Calculated properties

Formula	Space group	Case	Theory	Result
orthorhombic Hf₇AlC₂N₂	Pmm2	-	r2SCAN meta-GGA	length of lattice vector a 3.267 angstrom; b-axis length 7.585 angstrom; length of lattice vector c 7.380 angstrom; calculated density 12.06 g/cm^3; average nearest-neighbor distance 2.182 angstrom; shortest Hf nearest-neighbour distance 2.177 angstrom
monoclinic Nb₂MoWSe₈	Pm	(001) in-plane biaxial strain of +1%	r2SCAN+D3(BJ)	length of lattice vector a 5.919 angstrom; b-axis length 3.417 angstrom; length of lattice vector c 12.87 angstrom; calculated density 7.085 g/cm^3; average nearest-neighbor distance 2.564 angstrom; shortest W nearest-neighbour distance 2.544 angstrom